crystal & space group & functional & result \\
\hline
AgCsSeBr6 & P312, no. 149 & r²SCAN+rVV10 & main component Vzz of the EFG tensor at Se 0.37 ×10²¹ V/m²; EFG asymmetry parameter η at the Se site 0.00; main component Vzz of the EFG tensor at Br 46.5 ×10²¹ V/m²; EFG asymmetry parameter η at the Br site 0.28; magnitude of CQ(Br) 347 MHz; highest ν_NQR(Br) 176 MHz \\
MnFeSi2 & P21 & r2SCAN & volume per atom 11.3 Å³/atom \\
barium indium molybdenum oxide Ba2InMoO6 & R-3m, no. 166 & r²SCAN+U shifted to the HSE06 gap & no(589 nm) 2.05; refractive index nc at 589 nm 2.28 \\
Ba6Sr5Mg intermetallic & Immm, no. 71 & r2SCAN & product of resistivity and electron mean free path along the least favourable axis 117 ×10⁻¹⁶ Ω m²; spin polarization of the current -10 % \\
MnPd3Zn2 intermetallic & Cmmm, no. 65 & r2SCAN & formation energy from the elements -0.57 eV/atom \\
ThCoGe & Cmcm & r2SCAN & net spin moment 0.26 μB per atom \\
anorthite (Al2CaSi2O8) & P-1, no. 2 & r2SCAN & average electron effective mass 0.48 m_e \\
platinum selenide PtSe & R-3m, no. 166 & r²SCAN+rVV10 & formation energy from the elements -0.32 eV/atom \\